{"compound": "interstitial H near the interface of SiO2 on Si(001) under 1.5% biaxial tension", "system": "8.2 Å from interface 1 into the Si, q = +1: bonded to 2 Si, q = -1: bonded to 1 Si", "method": "DFT (r2SCAN)", "remark": "one site in one model; a metastable level in HSE06; the same calculation in HSE06 missed its lab check", "E_t − E_v (+1/0), Si [eV]": 0.41}
{"compound": "near-interface N vacancy in Si₃N₄/Si(001)", "system": "in the silicon, 0.1 Å away from interface 1", "method": "HISS", "remark": "one site in one model; the same calculation in HSE06 missed its lab check", "E_t − E_v (+1/0), Si [eV]": 0.54, "E_t − E_v (0/-1), Si [eV]": 1.17}